Computed values

Crystal; System; Method; Remark; Position of the vertical +4 → +3 level above the top of the valence band of Al₀.₂₅Ga₀.₇₅N [eV]; Franck-Condon relaxation energy in charge state +3 after the vertical transition from +4 [eV]; 1D configuration coordinate offset ΔQ, charge states +4/+3 [amu^½ Å]
Ga vacancy near the interface of Si₃N₄ on polar Al₀.₂₅Ga₀.₇₅N; 0.7 Å from interface 1 toward the Al₀.₂₅Ga₀.₇₅N bulk, metal-polar (0001) Al₀.₂₅Ga₀.₇₅N/Si₃N₄ boundary, bonds to 4 N; hybrid DFT (HSE06); "one site in one model; includes a wider rearrangement of the stack; not converged with the cell's size; this method missed its lab check"; 0.87; 0.80; 2.0